First-principles data

Q: What does PBEsol give for Ga2AlInO6 in R3 (at a pressure of 4 GPa)?
A: The ΔV/V0 is -1.897 %.

Task: estimate the PBEsol result for Ta2WMoSi8 in Cmm2.
Answer: DOS near EF (about ±0.4 eV) 0.248 states/eV per atom

Task: estimate the PBE result for Hf3ZrO8 in P-4m2 (+2% biaxial strain in the (100) plane, other dimensions held) (remark: doubtful).
Answer: direction-averaged hole mass mh (harmonic mean) 1.334 mₑ

Q: What does revTPSS give for VO2 in Pmc2_1 (remark: not the ground state)?
A: The maximum local spin moment is 0.918 μ_B.

Task: estimate the HSEsol result for Nd2FeO4 in I4/mmm.
Answer: theoretical band gap 0.00 eV

Task: estimate the r2SCAN result for B2 ScAl in Pm-3m (-2.4% biaxial strain in the (001) plane).
Answer: DOS near EF (about ±0.2 eV) 0.385 states/eV per atom, average vF 4.825 10⁵ m/s, strain-induced change in total energy 4.565 meV per atom and half-trace of the in-plane stress tensor (compression negative) -1.340 GPa

Q: What does PBE give for Zr2HfO6 in P-3m1 (at a pressure of 5 GPa)?
A: The unit cell dimension a is 3.589 Å, the cell length c is 8.792 Å, the density is 7.736 g/cm3, the mean NN distance is 2.194 Å, the smallest first-neighbour distance of oxygen is 2.188 Å and the maximum distance from O to its first-shell neighbors is 2.205 Å.

Q: What does PET-OMat-S (machine-learned potential) give for TaWAs2 in Pmm2 (biaxially strained by -2.4% in the (100) plane)?
A: The V/N is 16.6 Å³ per atom.